[DFT-r2SCAN] Mg4ZrRh5 in P4/mmm, tetragonal: bare Drude plasma energy = 5.22 eV, minimum Drude plasma frequency over polarization directions = 4.96 eV, lowest plasmon frequency = 14.44 eV, negative of the ratio of the real to the imaginary part of the permittivity at 633 nm = 0.25, solar absorptance of an opaque sample = 38 %, visible light transmission (VLT) through a 10 nm film = 32 %
[DFT-r2SCAN] SrLa2Pt2 in P4/mbm: bare Drude plasma energy = 2.80 eV, minimum Drude plasma frequency over polarization directions = 2.71 eV, lowest plasmon frequency = 10.66 eV, negative of the ratio of the real to the imaginary part of the permittivity at 633 nm = 0.40, solar absorptance of an opaque sample = 44 %, visible light transmission (VLT) through a 10 nm film = 40 %
[DFT-r2SCAN] Mg3ZrCu4 in R-3m, rhombohedral: bare Drude plasma energy = 4.56 eV, minimum Drude plasma frequency over polarization directions = 4.11 eV, lowest plasmon frequency = 13.82 eV, negative of the ratio of the real to the imaginary part of the permittivity at 633 nm = 0.51, solar absorptance of an opaque sample = 33 %, visible light transmission (VLT) through a 10 nm film = 30 %
[DFT-r2SCAN] BaIn3Ge in I4mm, tetragonal: bare Drude plasma energy = 4.06 eV, minimum Drude plasma frequency over polarization directions = 1.85 eV, lowest plasmon frequency = 10.94 eV, negative of the ratio of the real to the imaginary part of the permittivity at 633 nm = 0.08, solar absorptance of an opaque sample = 37 %, visible light transmission (VLT) through a 10 nm film = 16 %
[DFT-r2SCAN] La21Mn8Sn7C12 in Fm-3m, cubic: bare Drude plasma energy = 1.25 eV, lowest plasmon frequency = 12.54 eV, solar absorptance of an opaque sample = 54 %, visible light transmission (VLT) through a 10 nm film = 34 %, mean ε2 over 800–2500 nm (interband only, no Drude term) = 21
[DFT-r2SCAN] Sr4YIn5 in P4/mmm, tetragonal: bare Drude plasma energy = 4.57 eV, minimum Drude plasma frequency over polarization directions = 3.62 eV, lowest plasmon frequency = 10.63 eV, negative of the ratio of the real to the imaginary part of the permittivity at 633 nm = 0.46, solar absorptance of an opaque sample = 37 %, visible light transmission (VLT) through a 10 nm film = 31 %
[DFT-r2SCAN] Ba2MgPd4Ga3 in P-4m2: bare Drude plasma energy = 4.55 eV, minimum Drude plasma frequency over polarization directions = 3.85 eV, lowest plasmon frequency = 10.84 eV, negative of the ratio of the real to the imaginary part of the permittivity at 633 nm = 0.78, solar absorptance of an opaque sample = 34 %, visible light transmission (VLT) through a 10 nm film = 39 %
[DFT-r2SCAN] Ca3Mg4Zn4 in Immm, orthorhombic: bare Drude plasma energy = 4.97 eV, minimum Drude plasma frequency over polarization directions = 4.02 eV, lowest plasmon frequency = 10.97 eV, negative of the ratio of the real to the imaginary part of the permittivity at 633 nm = 0.77, solar absorptance of an opaque sample = 23 %, visible light transmission (VLT) through a 10 nm film = 30 %
[DFT-r2SCAN] BaSrAgAu in Amm2, orthorhombic: bare Drude plasma energy = 3.76 eV, minimum Drude plasma frequency over polarization directions = 3.00 eV, lowest plasmon frequency = 7.61 eV, negative of the ratio of the real to the imaginary part of the permittivity at 633 nm = 0.54, solar absorptance of an opaque sample = 43 %, visible light transmission (VLT) through a 10 nm film = 47 %
[DFT-r2SCAN] Hf3Re2Zn in P4/mmm, tetragonal: bare Drude plasma energy = 4.50 eV, minimum Drude plasma frequency over polarization directions = 4.22 eV, lowest plasmon frequency = 15.60 eV, solar absorptance of an opaque sample = 50 %, visible light transmission (VLT) through a 10 nm film = 29 %, width of the hyperbolic frequency range = 0.00 eV
[DFT-r2SCAN] SrAgIn in Imm2: bare Drude plasma energy = 3.46 eV, minimum Drude plasma frequency over polarization directions = 2.53 eV, lowest plasmon frequency = 9.87 eV, negative of the ratio of the real to the imaginary part of the permittivity at 633 nm = 0.35, solar absorptance of an opaque sample = 39 %, visible light transmission (VLT) through a 10 nm film = 28 %
[DFT-r2SCAN] Hf5CuPb3 in P6_3/mcm, hexagonal: bare Drude plasma energy = 2.92 eV, minimum Drude plasma frequency over polarization directions = 1.87 eV, lowest plasmon frequency = 15.68 eV, solar absorptance of an opaque sample = 48 %, visible light transmission (VLT) through a 10 nm film = 24 %, width of the hyperbolic frequency range = 0.00 eV